First-principles data

We ran HISS on AgAl7 [Cmmm] (on the lattice of CuAl7) and found that its near-Fermi-level density of states (DOS, window half-width ≈ 0.2 eV) is 0.263 states/eV per atom.